## a shorted capacitor of polar (Pca21) Hf0.5Zr0.5O2 (001) between O-ended IrO2(100) electrodes, 8 cation planes thick, ordered alloy, rutile IrO2 strained to fit the film, abrupt single-domain model, polarization counted from cubic fluorite, polarized from bottom to top, with one O moved from the film's outermost layer into the electrode at the top interface, one per 79 Å², neutral cell
r²SCAN+rVV10 results
remark: not checked against measurements; an electrode reconstructed; the film became distorted at an interface
d(vacancy–nearest Zr) after relaxation: 1.99 angstrom
d(vacancy–nearest O) after relaxation: 2.12 angstrom
d(vacancy–nearest Ir) after relaxation: 2.16 angstrom
distance from the moved O to the nearest O (after relaxation): 1.44 Å
distance from the moved O to the nearest Ir (after relaxation): 1.88 Å

## short-circuited TaN(111)/Hf<sub>0.5</sub>Zr<sub>0.5</sub>O<sub>2</sub>(001)/TaN(111) capacitor with a polar Pca2_1 film and Ta-terminated electrodes, 8 cation planes thick, ordered alloy, rock-salt TaN strained to fit the film, abrupt single-domain model, polarization counted from cubic fluorite, polarized from bottom to top, with one O vacancy in the outermost layer at the bottom interface, one per 79 Å², neutral cell
r²SCAN+rVV10 results
remark: not checked against measurements; an electrode reconstructed
d(vacancy–nearest Zr) after relaxation: 2.29 angstrom
d(vacancy–nearest Ta) after relaxation: 1.91 angstrom
d(vacancy–nearest O) after relaxation: 2.49 angstrom
d(vacancy–nearest N) after relaxation: 2.60 angstrom
d(vacancy–nearest Hf) after relaxation: 2.59 angstrom

## short-circuited metal-ferroelectric-metal capacitor with (001)-oriented Pca21 Hf<sub>0.5</sub>Zr<sub>0.5</sub>O<sub>2</sub> and RuAl(110) electrodes, 8 cation planes thick, ordered alloy, CsCl-type RuAl strained to fit the film, abrupt single-domain model, polarization counted from cubic fluorite, polarized from bottom to top, with one O vacancy in the outermost layer at the top interface, one per 79 Å², neutral cell
r²SCAN+rVV10 results
remark: not checked against measurements
d(vacancy–nearest Zr) after relaxation: 2.39 angstrom
d(vacancy–nearest Ru) after relaxation: 2.42 angstrom
d(vacancy–nearest O) after relaxation: 2.11 angstrom
d(vacancy–nearest Hf) after relaxation: 2.16 angstrom
d(vacancy–nearest Al) after relaxation: 1.74 angstrom